Ge2AsP (space group Aem2), 4 + 4 superlattice | PET-OMat-S (machine-learned potential) | mean atomic volume: 19.7 Å³/atom
Hf3Ti3Al2 (space group P21/m), 2 + 2 superlattice | DFT (PBEsol) | calculated band gap Eg: 0.00 eV
monoclinic CsRbC2N2 (space group Pm, monoclinic), superlattice period 1 + 1 | WC | mean atomic volume: 22.7 Å³/atom
monoclinic Al2SeSBrCl (space group Pm, monoclinic), superlattice period 2 + 2 | TPSS | electron effective mass m*: 0.42 m_0
triclinic Ag2AlFeCl6I2 (space group P1, triclinic), superlattice period 1 + 1 | MACE-MPA-0 (machine-learned potential) (remark: doubtful: it relaxed to a cell whose proportions differ from the given one's by over 8%) | bulk modulus K: 5 GPa
MgCdCo2Ni2In2 (space group P-4m2), 1 + 1 superlattice | PET-OMat-S (machine-learned potential) | mean atomic volume: 14.9 Å³/atom
monoclinic TaVCo2Ni2Si6 (space group Pm, monoclinic), superlattice period 1 + 1 | mBEEF (remark: doubtful: it includes the strain energy of another functional's geometry) | formation energy per atom: -0.38 eV/atom
tetragonal Cr4AsP (space group P4/nmm, tetragonal), superlattice period 2 + 2 | DFT (r2SCAN) (remark: not the ground state; doubtful) | formation energy per atom: -0.02 eV/atom
Au2ZnGeTe4 (space group I-4) | optPBE-vdW | formation energy per atom: -0.11 eV/atom
Pt2CoNi2Al3 (space group R3m) | DFT (r2SCAN) | calculated band gap Eg: 0.00 eV
VSn (space group P6/mmm) | DFT (r2SCAN) | a-axis lattice constant: 5.439 Å | unit cell dimension c: 4.622 Å | calculated density: 7.136 g/cm3 | ⟨dNN⟩: 2.744 Å | average distance from Sn to its 6 nearest neighbors: 2.769 Å
tetragonal HfGaSn2 (space group I4/mmm, tetragonal) | PET-OMAD-S (machine-learned potential) | bulk modulus K: 94 GPa
Pt2Rh2CuAl3 (space group Pmmm), 1 + 1 superlattice | MACE-MPA-0 (machine-learned potential) | θD from the mean sound velocity: 336.9 K
Ti2CoRhCu2 (space group Amm2), 1 + 1 superlattice | DFT (r2SCAN) | DOS within ~0.4 eV of EF: 0.455 states/eV per atom
3R-AgScO2 | HISS (remark: doubtful) | directionally averaged hole effective mass (harmonic mean): 0.728 m_0
tetragonal CsRbAg2Cd2Se4 (space group P-4m2, tetragonal), superlattice period 2 + 2 | DFT (PBEsol) | formation energy per atom: -0.67 eV/atom
tetragonal PtNi4 (space group I4/m, tetragonal) | DFT (PBEsol) | formation energy per atom: -0.05 eV/atom
tetragonal NbWFe2Co8 (space group P-4m2, tetragonal), superlattice period 2 + 2 | hybrid DFT (HSE06) | DOS within ~0.4 eV of EF: 0.441 states/eV per atom | spin polarisation in the vicinity of the Fermi level: -3.93 % | highest spin magnetic moment among all atomic sites: 3.309 Bohr magnetons
trigonal Sc2BiSb (space group P3m1, trigonal), superlattice period 2 + 2 | vdW-DF-cx (remark: doubtful: it includes the strain energy of another functional's geometry) | formation energy per atom: -0.87 eV/atom
orthorhombic ZnSiAsP (space group I212121, orthorhombic), superlattice period 1 + 1 | DFT (PBEsol) | electron effective mass m*: 0.35 m_0
orthorhombic CuIrAl10 (space group Pmmm, orthorhombic), superlattice period 1 + 1 | DFT (r2SCAN) | DOS within ~0.4 eV of EF: 0.310 states/eV per atom
orthorhombic Co4Pd (space group Immm, orthorhombic) | DFT (PBEsol) | calculated band gap Eg: 0.00 eV
Ag4PtAu (space group P-3m1), 1 + 1 superlattice | EAM (force field) | mean atomic volume: 16.3 Å³/atom
orthorhombic Rh2Cu3Ni3 (space group Pmmm, orthorhombic), superlattice period 1 + 1 | DFT (PBEsol) (remark: doubtful) | magnetic moment per atom: 0.04 μB/atom
hexagonal Pd4TeS (space group P-6m2, hexagonal), superlattice period 1 + 1 | PET-MAD-S 1.6 (machine-learned potential) | bulk modulus K: 131 GPa
zinc-blende GeC (space group F-43m) | WC+SOC | electron effective mass m*: 0.32 m_0
orthorhombic PdAu2Se (space group Cmcm, orthorhombic) | SCAN+rVV10 | DOS within ~0.4 eV of EF: 0.361 states/eV per atom
orthorhombic NiRuAl3 (space group Cmme, orthorhombic), superlattice period 2 + 2 | hybrid DFT (HSE06) | calculated band gap Eg: 0.00 eV
monoclinic Cs2NiRhS4 (space group P2/m, monoclinic), superlattice period 3 + 3 | DFT (PBEsol) | formation energy per atom: -0.66 eV/atom
orthorhombic LaCoPt (space group Imma, orthorhombic) | PBEsol+DMFT | maximum dynamically screened moment of a d shell in the paramagnetic state: 0.567 Bohr magnetons | largest instantaneous d-electron local moment: 1.537 Bohr magnetons | quasiparticle mass enhancement factor m*/mb: 1.869
hexagonal NiMoAs2 (space group P63/mmc, hexagonal) | DFT (r2SCAN) | formation energy per atom: -0.33 eV/atom
tetragonal LiCu3 (space group I4/mmm, tetragonal) | hybrid DFT (HSE06) | formation energy per atom: -0.03 eV/atom